With LDA, we obtain for a sheet of TlCdF2Br [P4mm] (3 layers) (remark: doubtful) a workfunction of 2.75 eV.
Calculations on the (11-20) face of Bi2SbTe [R-3m] (film thickness 11.5 Å) with r2SCAN (remark: doubtful) yield a workfunction of 4.29 eV.
Calculations on the (10-11) face of Sn6V6La [P6/mmm] (film thickness 8.4 Å) with r2SCAN yield a workfunction of 4.46 eV.
Calculations on a thin (110)-oriented layer of Co2TiSc (approximately 8 Å thick, with Lu on the outermost Sc sites) with r2SCAN yield a workfunction of 3.76 eV.
Calculations on the (110) face of AgTeSe4 [P2/c] (film thickness 7.9 Å) with r2SCAN yield a workfunction of 5.10 eV.
With LDA, we obtain for a (110) film of Y2CuGa (about 7 Å thick) a workfunction of 3.86 eV.
Calculations on a freestanding sheet of Nb3Te2 [I4/mmm] (1L) with HSE06+D3(BJ) yield a workfunction of 3.79 eV.
With LDA, we obtain for the (101) surface of HfTaAg [P4/nmm] (12.8 Å film) a workfunction of 4.29 eV.
With rev-vdW-DF2, we obtain for a thin (110)-oriented layer of RuMnNbTi (thickness: approx. 9 Å) a workfunction of 4.73 eV.
Calculations on the (010) face of W2VSi6 [Immm] (film thickness 7.8 Å) with PBEsol yield a workfunction of 4.40 eV.
With LDA, we obtain for the (100) face of CoFeCaC2 [I-4m2] (film thickness 5.1 Å) (remark: doubtful) a workfunction of 4.08 eV.
Calculations on the (100) face of Al2CuAu7 [I4/mmm] (film thickness 6.2 Å) with PBEsol yield a workfunction of 4.75 eV.